revPBE gives CaZn₃F₈ (Pm-3m) (remark: doubtful: the cell and its end members may not have kept one structure) an energy of mixing from CaF2 and ZnF2 in the Fm-3m structure of 13.97 meV/atom.